Computed values

tetragonal ordered Hg0.5Zn0.5Se in I-42d, tetragonal by r2SCAN+rVV10 => theoretical density 6.92 g/cc, signed distance to the hull of all other phases (positive above) 17 meV atom⁻¹, E_coh per atom 2.48 eV/atom
triclinic Fe4Ni3 in P-1, triclinic by DFT (r2SCAN) => ΔHf -0.06 eV/atom
orthorhombic Cd2O3Zn in Imm2, orthorhombic by r2SCAN+rVV10 => magnetic moment per atom 0.00 Bohr magnetons per atom
tetragonal AsRh4Sc3Te3Ti in P-42m, tetragonal by r2SCAN+rVV10 => ΔHf -1.11 eV/atom